According to r²SCAN with HSE06 band edges, a Gd substitutional on Ge in tetragonal GeSi3 (P-4m2, no. 115) (atomically ordered alloy) (remark: this method missed its lab check; 4f levels left out) has a transition level (+/−) above E_v of 0.37 eV and a transition level (+/−) below E_c of 0.55 eV.

At the HSE level, a Gd substitutional on Ta in B-Ta2O5 (C2/c, no. 15) (remark: the host's gap is unsure; 4f levels left out) shows a transition level (0/2−) above E_v of 1.21 eV and a transition level (0/2−) below E_c of 3.55 eV.

According to HSE, N occupying the oxygen site in a-InGaZnO4 cooled from the melt at 270 K/ps (O site originally coordinated by two Ga at 1.83 and 1.99 Å and two In at 2.21 and 2.45 Å) (remark: a learned potential made the glass; not checked against measurements, and a related check on crystals missed; one site in one model; may include the glass's own relaxation) has a transition level (+/−) above E_v of 1.26 eV.

At the G0W0 from r²SCAN + r²SCAN relaxation energies level, Cl at an interstitial site in Al2MgO4 spinel (remark: a lower state may be missing; not converged with the cell's size; the host's gap may be too narrow; the carriers probably lie mostly on the host's atoms; the guest may have taken a host atom's site; not checked against measurements) shows a donor level (+/0) above E_v of 4.34 eV and an acceptor level (0/−) above E_v of 4.17 eV.

At the dielectric-dependent range-separated hybrid r²SCAN level, ZrNCl (β form, freestanding monolayer) with O in place of one N atom (remark: a shallow level, mostly set by the cell's size; depends on the cell's size; such values missed their lab check) shows a donor level (+/0) above E_v of 3.08 eV, a donor level (+/0) below E_c of 0.80 eV and a position of the +1/0 defect transition level relative to E_vac of -4.89 eV.

According to HSE, an In substitutional on Sr in Aurivillius-phase Ta2Bi2SrO9 (Cmc21, no. 36) (remark: the host's gap is unsure; this method missed its lab check) has a transition level (+/−) above E_v of 3.21 eV and a transition level (+/−) below E_c of 0.57 eV.

At the r²SCAN with HSE06 band edges level, a Ge substitutional on C in 4H-SiC (at the 2b Wyckoff position with 4 Si nearest neighbours, average distance 1.88 Å) (remark: the host's gap may be too narrow) shows a donor level (+/0) above E_v of 0.65 eV and a donor level (+/0) below E_c of 2.49 eV.

At the dielectric-dependent range-separated hybrid r²SCAN level, a vacancy of S beside a vacancy of S in the same plane in free-standing monolayer WSSe (Janus 2H) (remark: such values missed their lab check) shows an acceptor level (0/−) above E_v of 2.09 eV, an acceptor level (0/−) below E_c of 0.68 eV and a position of the 0/-1 defect transition level relative to E_vac of -4.03 eV.

At the r²SCAN+rVV10 level, a freestanding 2H-phase WSe2 monolayer with one W atom replaced by Nb under 4% in-plane biaxial tension (remark: such values missed their lab check) shows a donor level (+/0) above E_v of -0.26 eV, a donor level (+/0) below E_c of 1.38 eV, a position of the +1/0 defect transition level relative to E_vac of -5.67 eV, an acceptor level (0/−) above E_v of 0.46 eV, an acceptor level (0/−) below E_c of 0.66 eV and a position of the 0/-1 defect transition level relative to E_vac of -4.95 eV.

According to HSE06 + a hydrogenic model with r²SCAN's band mass, a Si substitutional on Al in B3 AlP (remark: not converged with the cell's size; this method missed its lab check) has a donor level (+/0) above E_v of 2.23 eV and a donor level (+/0) below E_c of 0.05 eV.

At the r²SCAN level, interstitial Fe in diamond cubic Si (Fd-3m) (net spin 3 μB at charge +1 and 2 μB at charge 0) (remark: this level is far from its measurements; this method missed its lab check) shows a donor level (+/0) above E_v of 0.14 eV and a donor level (+/0) below E_c of 0.63 eV. Measurements on Si (Fd-3m) find a defect level above the valence band of 0.385 eV (for Fe, donor, 0/+, interstitial) and a defect level below the conduction band of 0.8 eV (for Fe, donor (+/0), interstitial).

At the r²SCAN+rVV10 on r²SCAN geometries level, an interstitial sodium impurity in amorphous hydrogenated carbon (a-C:H, 36% H) (lowest-energy site per supercell, averaged over supercells) (remark: not checked against measurements; the glass is a bond-switching model; charge or spin leaves the guest in some cells) shows a donor level (+/0) above E_v of 1.54 eV.